Computed values

Calculations on Ge20Te80 glass with r²SCAN with HSE06's shift (remark: a learned potential made the glass; this method failed a lab check: Tauc gap, between like materials) yield a theoretical E_Tauc of 0.599 eV.
Calculations on amorphous Si92Zr8 oxynitride with 10% N with r²SCAN+rVV10 (remark: a learned potential made the glass) yield a dens. of 2.514 g cm⁻³, a Young's modulus (Y) of 78.2 GPa, a mean cationic coordination number ⟨CN⟩ of 4.02, an average bond distance of 1.666 angstrom and a formation energy of -2.79 eV per atom.